Computed values

At the rev-vdW-DF2 level, the reaction CoCl2* → CoCl* + Cl* on Si-terminated CoSi2(111) precovered with 9.0 Cl per nm² (1.12 nm² cell) (remark: the saddle has no imaginary mode on a rigid slab; the surface itself rearranges; the layer rearranges into a higher form than its reference, and a lower one may exist; may include a further rebuilding of the surface; the saddle is mainly another motion than the bond's breaking) shows a transition-state Co–Cl bond length for the bond being broken of 2.44 Å, a net charge on the adsorbate at the saddle point (Bader partitioning) of -0.87 e and a ZPE correction to Ea,fwd of -0.01 eV.